{"formula": "MgSc2Al9", "sg": "P4/mmm", "case": "neutral Mg-on-Sc antisite, 48-atom cell, from the pure elements", "xc": "HSE", "remark": "doubtful: it includes the strain energy of another functional's geometry", "defect formation enthalpy ΔHf [eV]": 2.12}
{"formula": "rhombohedral CeC3O6H3", "sg": "R3m", "case": "neutral interstitial H, vs. pure elements, 26 atoms/cell", "xc": "MACE-MPA-0 (machine-learned potential)", "remark": "doubtful", "defect formation enthalpy ΔHf [eV]": 0.43}
{"formula": "tetragonal ordered Hf0.5Ti0.5Rh3", "sg": "P4/mmm", "case": "neutral vacancy on the Hf sublattice, vs. pure elements, 32 atoms/cell", "xc": "GGA-PBEsol", "defect formation enthalpy ΔHf [eV]": 5.55}
{"formula": "orthorhombic Co5PdNi6", "sg": "Cmmm", "case": "neutral vacancy on the Co sublattice (site 1 of 3), vs. pure elements, 36 atoms/cell", "xc": "GGA-PBEsol", "defect formation enthalpy ΔHf [eV]": 1.89}
{"formula": "orthorhombic ordered ZnS0.125Se0.125Te0.75", "sg": "Pmm2", "case": "neutral Te-on-Zn antisite (next to 1 S and 3 Te), vs. pure elements, 32 atoms/cell", "xc": "r²SCAN+D3(BJ)", "defect formation enthalpy ΔHf [eV]": 3.49}
{"formula": "Cs3Na3As2", "sg": "R-3m", "case": "neutral Li interstitial, 32-atom cell, from the pure elements", "xc": "r²SCAN", "defect formation enthalpy ΔHf [eV]": 0.32}
{"formula": "monoclinic ordered Mg0.125Zn0.875S0.125Se0.875", "sg": "Cm", "case": "neutral interstitial S, vs. pure elements, 32 atoms/cell", "xc": "HSE", "remark": "doubtful: it includes the strain energy of another functional's geometry", "defect formation enthalpy ΔHf [eV]": 2.02}
{"formula": "LaYPS", "sg": "R3m", "case": "neutral Y interstitial, 52-atom cell, from the pure elements", "xc": "rev-vdW-DF2", "remark": "doubtful: it includes the strain energy of another functional's geometry", "defect formation enthalpy ΔHf [eV]": 4.30}
{"formula": "BaBiBO4", "sg": "C2/m", "case": "neutral Bi vacancy, 42-atom cell, from the pure elements", "xc": "optB88-vdW", "remark": "doubtful: it includes the strain energy of another functional's geometry", "defect formation enthalpy ΔHf [eV]": 5.65}
{"formula": "Mg14NbCu", "sg": "P-6m2", "case": "neutral H interstitial, 48-atom cell, from the pure elements", "xc": "GGA-PBEsol", "defect formation enthalpy ΔHf [eV]": -0.40}
{"formula": "cubic Ga4AsBi3", "sg": "P-43m", "case": "neutral vacancy on the As sublattice, vs. pure elements, 32 atoms/cell", "xc": "PET-OMat-S (machine-learned potential)", "defect formation enthalpy ΔHf [eV]": 2.29}
{"formula": "rock salt strontium sulfide", "case": "neutral interstitial Sr, S-rich limit, 32-atom supercell", "xc": "GGA-PBEsol", "defect formation enthalpy ΔHf [eV]": 8.41}